Simulation summary

Boltzmann equation in r2SCAN, with B's mass set to 28.1 gives Si2BP (I-42d) (temperature: 300, mass of: B, mass: 28.1) a share of the lattice thermal conductivity that is tunnelling between modes at 300 K by the Boltzmann equation in r2SCAN, with one element's mass changed of 1.00 %, a share of the heat-carrying phonons' scattering that is by four-phonon collisions at 300 K by the Boltzmann equation in r2SCAN, with one element's mass changed of 4.0 %, a free path beyond which half of the heat is carried at 300 K by the Boltzmann equation in r2SCAN, with one element's mass changed of 226.4 nm, a lattice thermal conductivity along a at 300 K by the Boltzmann equation in r2SCAN, with one element's mass changed of 127.95 W/(m K), a lattice thermal conductivity along b at 300 K by the Boltzmann equation in r2SCAN, with one element's mass changed of 127.95 W/(m K) and a lattice thermal conductivity along c at 300 K by the Boltzmann equation in r2SCAN, with one element's mass changed of 125.43 W/(m K).
Boltzmann equation in r2SCAN, with Si's mass set to 72.6 gives FeSi-type ruthenium monosilicide (temperature: 300, mass of: Si, mass: 72.6) a share of the lattice thermal conductivity that is tunnelling between modes at 300 K by the Boltzmann equation in r2SCAN, with one element's mass changed of 1.51 %, a share of the heat-carrying phonons' scattering that is by four-phonon collisions at 300 K by the Boltzmann equation in r2SCAN, with one element's mass changed of 4.1 %, a free path beyond which half of the heat is carried at 300 K by the Boltzmann equation in r2SCAN, with one element's mass changed of 34.9 nm, a lattice thermal conductivity along a at 300 K by the Boltzmann equation in r2SCAN, with one element's mass changed of 11.23 W/(m K), a lattice thermal conductivity along b at 300 K by the Boltzmann equation in r2SCAN, with one element's mass changed of 11.23 W/(m K) and a lattice thermal conductivity along c at 300 K by the Boltzmann equation in r2SCAN, with one element's mass changed of 11.23 W/(m K).